Computed values

ordered TlGaSe1.5Te0.5 (#156) | PBE | calculated bandgap energy: 0.0 eV
CdTe (#181), +1% axial strain in the [0001] direction | HSE06@PBE (remark: doubtful: the step to a band edge, which was taken from another method's bands, may not hold here) | calculated bandgap energy: 0.8 eV [experimental value: unstrained CdTe (zincblende, F-43m): band gap = 1.56 eV (300 K)]